{"formula": "SrPbTiSnO6", "sg": "Pmm2", "case": "+3% biaxial strain parallel to (001), zero out-of-plane strain", "xc": "MACE-MPA-0 (machine-learned potential)", "energy relative to the unstrained cell [meV/atom]": 21.77, "mean in-plane stress, positive in tension [GPa]": 7.955}
{"formula": "HfPtS2Se2", "sg": "P2/m", "case": "+3.38% shear strain between [001] and [010]", "xc": "PBE+D3(BJ)", "energy relative to the unstrained cell [meV/atom]": 2.559, "shear stress [GPa]": 1.147}
{"formula": "Cd3Se2Te", "sg": "P3m1", "case": "(0001) plane strained biaxially by +2%", "xc": "MACE-MPA-0+D3(BJ) (machine-learned potential)", "energy relative to the unstrained cell [meV/atom]": 5.422, "mean in-plane stress, positive in tension [GPa]": 1.387}
{"formula": "Sc3AlO6", "sg": "Cm", "case": "+1.6% strain along [010], no Poisson relaxation", "xc": "rigid-ion Morse (force field)", "energy relative to the unstrained cell [meV/atom]": 2.609, "uniaxial stress, positive in tension [GPa]": 4.494}
{"formula": "InBN2", "sg": "Cm", "case": "uniaxially strained by +2% along [010]", "xc": "r2SCAN", "energy relative to the unstrained cell [meV/atom]": 6.658, "uniaxial stress, positive in tension [GPa]": 9.489}
{"formula": "NbZr2O6", "sg": "P-3m1", "case": "+3.6% biaxial strain parallel to (0001), zero out-of-plane strain", "xc": "PBEsol", "energy relative to the unstrained cell [meV/atom]": 44.41, "mean in-plane stress, positive in tension [GPa]": 17.26}
{"formula": "Y2TaNbO8", "sg": "C2", "case": "uniaxially strained by -0.75% along [001]", "xc": "MACE-MPA-0 (machine-learned potential)", "energy relative to the unstrained cell [meV/atom]": 0.509, "uniaxial stress, positive in tension [GPa]": -1.710}
{"formula": "FePtNi6", "sg": "P4/mmm", "case": "-0.5% biaxial strain in the (110) plane", "xc": "EAM (force field)", "energy relative to the unstrained cell [meV/atom]": 0.559, "mean in-plane stress, positive in tension [GPa]": -1.621}